First-principles data

crystal & case & theory & remark & activation energy from the adsorbed reactant [eV] \\
\hline
the reaction CH2CC* → CHCC* + H* on Si-terminated IrSi(011) (axes b < a < c) & - & optB88-vdW//rev-vdW-DF2 & the same calculation in rev-vdW-DF2 missed its lab check & 1.25 \\
MoO(acac)(ad) → Mo(acac)(ad) + O(ad) on molybdenum (111) & acac: acetylacetonate & RPBE//rev-vdW-DF2 & - & 0.60 \\
bond-breaking step that turns adsorbed CH3C(CH3)NCCHN into adsorbed CH3C(CH2)NCCHN plus hydrogen adatom on Co/Si-terminated CoSi(100) & - & RPBE//rev-vdW-DF2 & - & 0.78 \\
H-transfer step from adsorbed NHN to the Ru(10-11) surface, NHN* → N2* + H* & - & rev-vdW-DF2 & this method missed its lab check & 0.85 \\
decomposition of adsorbed CH3N(CH)CH3 to adsorbed N(CH3)2 and adsorbed CH on Al/Ni-terminated NiAl(110) & - & rev-vdW-DF2 & this method missed its lab check & 0.90 \\
reaction (Cp)* → CHCHCHCHCH* on Al/Rh-terminated RhAl(110) & - & rev-vdW-DF2 & this method missed its lab check & 1.66 \\
H-transfer step from adsorbed CCHCH2CHC to the Ir(111) surface, CCHCH2CHC* → CCHCHCHC* + H* & - & optB88-vdW//rev-vdW-DF2 & the same calculation in rev-vdW-DF2 missed its lab check & 1.14 \\
reaction Ta(HN(CH3)2)(N(CH3)2)(NH)* → Ta(N(CH3)2)(NH)* + HN(CH3)2* on N-terminated ε-TaN(10-11) & - & optB88-vdW//rev-vdW-DF2 & the same calculation in rev-vdW-DF2 missed its lab check & 1.31 \\
splitting of surface-bound BC into surface-bound B and C atoms on (110)-oriented, Al-terminated Al3Ti & - & r2SCAN+rVV10//rev-vdW-DF2 & the same calculation in rev-vdW-DF2 missed its lab check; the saddle has no imaginary mode on a rigid slab; the surface itself rearranges & 2.21 \\
bond-breaking step that turns adsorbed CHC into adsorbed C2 plus hydrogen adatom on Al/Co-terminated CoAl(110) & - & rev-vdW-DF2 & this method missed its lab check & 1.30 \\
SiI3CH2CHCH2* → SiI2CH2CHCH2* + I* on the Si-terminated CoSi2(111) surface & - & RPBE//rev-vdW-DF2 & the reactant is unbound in this method, so this means little & 0.88 \\
reaction Sc(acac)2* → Sc(acac)* + acac* on Al/Sc-terminated Al3Sc(111) & acac: acetylacetonate & r2SCAN+rVV10//rev-vdW-DF2 & the same calculation in rev-vdW-DF2 missed its lab check; an earlier saddle may be higher & 0.83 \\
the reaction CH3N(CH3)CH2C(CH3)(O)O* → CH3N(CH3)CH2C(CH3)O* + O* on Cu(111) & - & optB88-vdW//rev-vdW-DF2 & the same calculation in rev-vdW-DF2 missed its lab check; the top lies below the separated reactants or products & 0.28 \\
CHNH2* → CHNH* + H* on the Al-terminated Al3Ta(110) surface & - & RPBE//rev-vdW-DF2 & - & 1.45 \\
MoH2* → MoH* + H* on the Mo/N-terminated β-Mo2N(001) surface & - & r2SCAN+rVV10//rev-vdW-DF2 & the same calculation in rev-vdW-DF2 missed its lab check & 0.78 \\
SiH3SiH2SiH2* → SiH2SiH2* + SiH3* step on the Si-terminated ZrSi2(021) slab (bulk axes ordered c < a < b) & - & r2SCAN+rVV10//rev-vdW-DF2 & the same calculation in rev-vdW-DF2 missed its lab check & 0.53 \\